rev-vdW-DF2 gives the reaction Ta((CH3)3CN)(N(CH3)2)2(NH2)* → Ta((CH3)3CN)(N(CH3)2)2(NH)* + H* on N-terminated ε-TaN(10-11) a N-H distance in the transition state (breaking bond) of 1.38 Å, a magnitude of the transition state's imaginary frequency (rigid slab) of 1305 cm-1, a net Bader charge on the adsorbate in the transition state of -0.69 e and a zero-point correction to the forward barrier of -0.24 eV.

rev-vdW-DF2 predicts that the reaction Ti(CH3CH(CH3)O)4(NH3)* → Ti(CH3CH(CH3)O)4(NH2)* + H* on N/Ti-terminated TiN(100) (remark: the barrier may be too low, as DFT didn't follow the whole path) has a N-H distance in the transition state (breaking bond) of 1.60 Å, a magnitude of the transition state's imaginary frequency (rigid slab) of 806 cm-1, a net Bader charge on the adsorbate in the transition state of -1.25 e and a zero-point correction to the forward barrier of -0.22 eV.

rev-vdW-DF2 predicts that the reaction Mo((CH3)3CN)2(N(CH3)2)(NH2)* → Mo((CH3)3CN)2(HN(CH3)2)(NH)* on Mo/N-terminated β-Mo2N(001) has a N-H distance in the transition state (breaking bond) of 1.30 Å, a N-H distance in the transition state (forming bond) of 1.29 Å, a magnitude of the transition state's imaginary frequency (rigid slab) of 1364 cm-1, a net Bader charge on the adsorbate in the transition state of -1.28 e and a zero-point correction to the forward barrier of -0.19 eV.

rev-vdW-DF2 predicts that the ALD surface step N₂H₄* + Br* → NH₂NH* + HBr* on Mo(110) with 5.3 nm⁻² of preadsorbed Br (surface cell area 1.12 nm²) (remark: the layer rearranges into a higher form than its reference, and a lower one may exist) has a N-H distance in the transition state (breaking bond) of 2.20 Å, a H-Br distance in the transition state (forming bond) of 1.48 Å, a magnitude of the transition state's imaginary frequency (rigid slab) of 289 cm-1, a net Bader charge on the adsorbate in the transition state of -0.41 e and a zero-point correction to the forward barrier of -0.18 eV.